Computed values

With GGA-PBEsol, we obtain for TlSbTeO$_6$ (P312) (-1% isotropic strain within the (0001) plane) an E$_{strained}$ − E$_{unstrained}$ of 2.389 meV per atom and a mean in-plane stress σ$_∥$ (positive = tensile) of -2.315 GPa.

Calculations on Y$_3$Pt$_2$Ga (P4/mmm) with HSE12s yield a mean atomic volume of 21.9 Å³ per atom.

With rVV10, we obtain for Sn$_2$PbGeSe$_2$Te$_2$ (Pm) (remark: doubtful: the cell and its end members may not have kept one structure) a ΔE$_{mix}$ vs. P21/m SnGeSeTe and P21/m SnPbSeTe of 19.14 meV per atom.

Calculations on TiSi$_2$O$_6$ (P-31m) with r2SCAN meta-GGA yield a unit cell dimension a of 4.579 Å, a lattice constant c of 4.266 Å, a ρ$_{calc}$ of 4.287 g/cc and a nearest-neighbor distance averaged over all atoms of 1.797 Å.